Computed values

Compound, Space group, Case, Theory, DOS within ~0.4 eV of E_F [states/eV per atom]
Ca2YCu2, "P4/mbm, No. 127", -, HSE06, 0.572
Y2Pd5Ag, "I4/mmm, No. 139", "neutral Y-on-Pd antisite (Y_Pd) (next to 8 Pd and 4 Y), 32-atom cell", HSE06, 0.236
Y5Ni2Sn, "Fmmm, No. 69", "neutral Sn vacancy defect (v_Sn), 32-atom cell", TM, 1.067
Hf2Zr2C3, "P-1, No. 2", "N atom occupying a C lattice site (N_C) (next to 3 Hf and 3 Zr), 1 in 12", LDA, 0.349